Formula	Symmetry	System	Functional	Remark	Result
Ti3NbCo8	#8	neutral cobalt vacancy defect (site 1 of 4), supercell size: 36 atoms	r2SCAN meta-GGA	-	DOS within ~0.4 eV of EF 1.291 states/eV per atom
YBiO3	#15	arsenic on the bismuth site, on 1 of 8 sublattice sites	DFT-LDA	doubtful: it includes the strain energy of another functional's geometry	substitution energy E_sub 0.19 eV
W3MoGe2Si6	C2/m	-	DFT (PBEsol)	-	DOS within ~0.4 eV of EF 0.156 states/eV per atom
HfVGa	Imma	Ti substituting for V, 1 in 12	r²SCAN-L	-	DOS within ~0.4 eV of EF 0.937 states/eV per atom